Calculated properties

harmonic transition-state theory on RPBE//rev-vdW-DF2 run on reaction RuO(PhEt)* → Ru(PhEt)* + O* on Ru(10-15), PhEt: ethylbenzene (remark: an adsorbate's ring lies on the surface, and has nearly left its metal; the barrier may be too low, as DFT didn't follow the whole path) finished: log10 of the site-normalized backward rate constant in s⁻¹ at unit coverages, 300 °C = 4.5
harmonic transition-state theory on optB88-vdW//rev-vdW-DF2 run on the reaction Si3H8* + Cl* → SiH3SiH2SiH2* + HCl* on Ni-terminated δ-Ni2Si(100) (axes b < a < c) precovered with 5.7 Cl per nm², 1.05 nm² cell (remark: the same calculation in rev-vdW-DF2 missed its lab check on clean surfaces' barriers; an adsorbed state may be short-lived; an adsorbate has partly split; the barrier may be too high, as the path starts above the reactants' lowest state; the layer rearranges into a higher form than its reference, and a lower one may exist; close to its periodic image, so may depend on the cell's size) finished: log10 of the site-normalized backward rate constant in s⁻¹ at unit coverages, 300 °C = -1.2